[HSE06 hybrid DFT] 3C-SiC, carbon-site cadmium (Cd_{C}), charge +4 (remark: from a small supercell, whose images affect the defect strongly; rough, as an atom is too loosely held to be harmonic): stretching force constant between Cd and Si (the 4 nearest Si) = 9.2 eV/Å²